Computed values

HfPtS4 [P2/m, No. 10], +1% equibiaxial strain in (100) by GW (G0W0@PBE) (remark: doubtful: the step to a band edge, which was taken from another method's bands, may not hold here) → theoretical energy band gap 1.32 eV
NbMo3C2N2 [P3m1, No. 156], biaxially strained by +3.6% in the (0001) plane, cell otherwise fixed by GGA-PBE → theoretical energy band gap 0.00 eV